Calculated properties

Task: estimate the r²SCAN+rVV10 result for HfCl4 adsorbed on a full inhibitor layer of acetone (bound by acetone → C3H5O* + ½ H2; 4.4 per nm²), less one molecule per cell, on bare Ru(0001) surface (simulation cell cross-section 1.57 nm²).
Answer: shortest distance from the molecule's Cl to the surface's Ru 2.57 Å, shortest distance from the molecule's Hf to an inhibitor's O 2.01 Å, height of the precursor's Hf above the undisturbed layer's top heavy atom 0.5 Å and net Bader charge of the adsorbed molecule -0.09 e